DFT results

Compound & Space group & System & Functional & Remark & Result \\
\hline
wurtzite aluminum nitride & P6₃mc & P on the N site, net spin 1 μB at charge +3 and 0 μB at charge +2 & HISS + one-dimensional multiphonon theory with HSE06 coupling & the same atoms are lower as another defect; the repulsion is overstated; depends on where the coupling is taken; such values missed their lab check badly, and real capture can be far faster & σp (direct multiphonon, 300 K, q = +2) 3.8e-24 cm² \\
antiferrodistortive STO & - & Tc on the Ti site, net spin 1 μB at charge +2 and 2 μB at charge +1 & HSE06 + one-dimensional multiphonon theory & the carrier changes its orbital on the way; depends on the cell's size; may include a distortion of the host itself; from an extrapolated curve; depends on where the coupling is taken; such values missed their lab check badly, and real capture can be far faster & σp (direct multiphonon, 300 K, q = +1) 1.3e-17 cm²; σp (direct multiphonon, 150 K, q = +1) 9.8e-18 cm²; σp (direct multiphonon, 450 K, q = +1) 1.8e-17 cm²; hole capture coefficient Cp at 300 K by direct multiphonon capture, initial charge state +1 8.6e-11 cm³/s; Ea of the hole-capture cross-section σp(T) around 300 K (initial charge state q = +1) 0.02 eV \\
monoclinic zirconium dioxide & P2₁/c & As on the O site, on the O site with 3 Zr neighbours at a mean 2.09 Å, net spin 1 μB at charge 0 and 0 μB at charge -1 & HSE06 + one-dimensional multiphonon theory & it has rearranged away from the named sites; one charge is never the lowest (negative U); such values missed their lab check badly, and real capture can be far faster & σn(T = 300 K) for direct multiphonon capture of an electron at a defect of charge 0 1.1e-17 cm²; σn(T = 150 K) for direct multiphonon capture of an electron at a defect of charge 0 4.5e-18 cm²; σn(T = 450 K) for direct multiphonon capture of an electron at a defect of charge 0 3e-17 cm²; nonradiative electron capture coefficient at 300 K, direct multiphonon emission, for a center initially in charge state 0 7.5e-11 cm³/s; Eσ for electron capture near 300 K, initial charge state q = 0 0.05 eV \\
monoclinic hafnia & - & Ca on the Hf site paired with a H interstitial defect, net spin 1 μB at charge 0 and 0 μB at charge -1 & HSE06 + one-dimensional multiphonon theory & one charge is never the lowest (negative U); the host also self-traps holes; from an extrapolated curve; near or past the s-wave limit, so it only shows fast capture; such values missed their lab check badly, and real capture can be far faster & σp (direct multiphonon, 300 K, q = -1) 1e-13 cm²; σp (direct multiphonon, 150 K, q = -1) 9.8e-14 cm²; σp (direct multiphonon, 450 K, q = -1) 1e-13 cm²; hole capture coefficient Cp at 300 K by direct multiphonon capture, initial charge state -1 6.9e-07 cm³/s; Ea of the hole-capture cross-section σp(T) around 300 K (initial charge state q = -1) 0.00 eV \\
anatase TiO2 & I41/amd & Al on Ti's site, net spin 1 μB at charge 0 and 0 μB at charge -1 & DD-r²SCAN + one-dimensional multiphonon theory with HSE06 coupling & the same atoms are lower as another defect; other routes probably dominate; such values missed their lab check badly, and real capture can be far faster & σn(T = 300 K) for direct multiphonon capture of an electron at a defect of charge 0 2.7e-21 cm² \\
diamond cubic silicon & Fd3̄m & substitutional C dopant paired with a substitutional Sb dopant, net spin 0 μB at charge +1 and 1 μB at charge 0 & r²SCAN + one-dimensional multiphonon theory with HSE06 coupling & the pair isn't bound at some charges; such values missed their lab check badly, and real capture can be far faster & σp (direct multiphonon, 300 K, q = 0) 4.2e-16 cm² \\
β-Ga2O3 & C2/m & Zr on Ga's site next to a vacancy of Ga, on the Ga site with 4 O neighbours at a mean 1.84 Å and the Ga site with 6 O neighbours at a mean 2.00 Å, net spin 1 μB at charge -1 and 0 μB at charge -2, in a metastable form at charge -1 and -2 & DD-r²SCAN + one-dimensional multiphonon theory with HSE06 coupling & one charge is never the lowest (negative U); the host also self-traps holes; from an extrapolated curve; other routes probably dominate; such values missed their lab check badly, and real capture can be far faster & σp (direct multiphonon, 300 K, q = -2) 5.1e-19 cm² \\
3C-silicon carbide & - & Ag on the Si site, net spin 3 μB at charge 0 and 2 μB at charge -1 & r²SCAN + one-dimensional multiphonon theory with HSE06 coupling & the spin is unsure; the carrier changes its orbital on the way; from an extrapolated curve; other routes probably dominate; such values missed their lab check badly, and real capture can be far faster & σp (direct multiphonon, 300 K, q = -1) 4.1e-20 cm² \\
alpha-quartz silicon dioxide & - & Ge on the Si site paired with a missing O atom, net spin 0 μB at charge +2 and 1 μB at charge +1 & DD-r²SCAN + one-dimensional multiphonon theory with HSE06 coupling & one charge is never the lowest (negative U); an unsure charge correction; the carrier changes its orbital on the way; one vibration describes it poorly; from an extrapolated curve; other routes probably dominate; such values missed their lab check badly, and real capture can be far faster & σn(T = 300 K) for direct multiphonon capture of an electron at a defect of charge +2 6.8e-21 cm² \\
HfSiO4 & I41/amd & Bi on Hf's site, net spin 1 μB at charge 0 and 0 μB at charge -1 & HISS + one-dimensional multiphonon theory with HSE06 coupling & other routes probably dominate; such values missed their lab check badly, and real capture can be far faster & σp (direct multiphonon, 300 K, q = -1) 1.1e-22 cm² \\
HZO (HfZrO₄) & Pc & oxygen divacancy, on the O site with 2 Hf + 1 Zr neighbours at a mean 2.11 Å and the O site with 2 Hf + 2 Zr neighbours at a mean 2.19 Å, net spin 1 μB at charge +3 and 0 μB at charge +2, in a metastable form at charge +3 & DD-r²SCAN + one-dimensional multiphonon theory with HSE06 coupling & one charge is never the lowest (negative U); the pair isn't bound at some charges; from an extrapolated curve; other routes probably dominate; such values missed their lab check badly, and real capture can be far faster & σn(T = 300 K) for direct multiphonon capture of an electron at a defect of charge +3 8.9e-19 cm² \\
beta-silicon nitride & - & H interstitial defect paired with a H interstitial defect, net spin 0 μB at charge +2 and 1 μB at charge +1 & HSE06 + one-dimensional multiphonon theory & one charge is never the lowest (negative U); the pair isn't bound at some charges; one vibration describes it poorly; such values missed their lab check badly, and real capture can be far faster & σp (direct multiphonon, 300 K, q = +1) 2.7e-20 cm²; σp (direct multiphonon, 150 K, q = +1) 1.7e-21 cm²; σp (direct multiphonon, 450 K, q = +1) 1e-19 cm²; hole capture coefficient Cp at 300 K by direct multiphonon capture, initial charge state +1 3.1e-13 cm³/s; Ea of the hole-capture cross-section σp(T) around 300 K (initial charge state q = +1) 0.09 eV \\
C-type yttria & - & vanadium on the Y site, on the Y site with 6 O neighbours at a mean 2.28 Å, net spin 2 μB at charge 0 and 3 μB at charge -1 & HSE06 + one-dimensional multiphonon theory & such values missed their lab check badly, and real capture can be far faster & σn(T = 300 K) for direct multiphonon capture of an electron at a defect of charge 0 2.2e-15 cm²; σn(T = 150 K) for direct multiphonon capture of an electron at a defect of charge 0 3e-15 cm²; σn(T = 450 K) for direct multiphonon capture of an electron at a defect of charge 0 1.9e-15 cm²; nonradiative electron capture coefficient at 300 K, direct multiphonon emission, for a center initially in charge state 0 3.6e-08 cm³/s; Eσ for electron capture near 300 K, initial charge state q = 0 -0.01 eV \\
bixbyite indium(III) oxide & Ia3̄ & Ti on the In site paired with a missing In atom, on the In site with 6 O neighbours at a mean 2.18 Å and the In site with 6 O neighbours at a mean 2.19 Å, net spin 1 μB at charge +1 and 0 μB at charge 0 & r²SCAN + one-dimensional multiphonon theory with HSE06 coupling & one charge is never the lowest (negative U); a lower electronic state was found; the host also self-traps holes; such values missed their lab check badly, and real capture can be far faster & σp (direct multiphonon, 300 K, q = 0) 4.6e-15 cm² \\
MgO & Fm-3m & Pt on Mg's site, net spin 1 μB at charge +1 and 2 μB at charge 0 & r²SCAN + one-dimensional multiphonon theory with HSE06 coupling & the carrier changes its orbital on the way; from an extrapolated curve; other routes probably dominate; such values missed their lab check badly, and real capture can be far faster & σp (direct multiphonon, 300 K, q = 0) 1.2e-21 cm² \\
boron nitride (BN) & F4̄3m & Cr on the B site, net spin 4 μB at charge -1 and 5 μB at charge -2 & HISS + one-dimensional multiphonon theory with HSE06 coupling & such values missed their lab check badly, and real capture can be far faster & σn(T = 300 K) for direct multiphonon capture of an electron at a defect of charge -1 8.2e-18 cm² \\
IGZO (InGaZnO₄) & P2/m & Si on the Ga site paired with a missing Ga atom, with its cations ordered, net spin 1 μB at charge -1 and 0 μB at charge -2, in a metastable form at charge -1 & HSE06 + one-dimensional multiphonon theory & one charge is never the lowest (negative U); from an extrapolated curve; near or past the s-wave limit, so it only shows fast capture; depends on where the coupling is taken; such values missed their lab check badly, and real capture can be far faster & σp (direct multiphonon, 300 K, q = -2) 1.7e-14 cm²; σp (direct multiphonon, 150 K, q = -2) 1.8e-14 cm²; σp (direct multiphonon, 450 K, q = -2) 2.2e-14 cm²; hole capture coefficient Cp at 300 K by direct multiphonon capture, initial charge state -2 1.4e-07 cm³/s; Ea of the hole-capture cross-section σp(T) around 300 K (initial charge state q = -2) 0.01 eV \\
2H-tungsten diselenide & - & Re on the W site, net spin 0 μB at charge +1 and 1 μB at charge 0 & HISS + one-dimensional multiphonon theory with HSE06 coupling & the carrier changes its orbital on the way; other routes probably dominate; such values missed their lab check badly, and real capture can be far faster & σp (direct multiphonon, 300 K, q = 0) 9.9e-21 cm² \\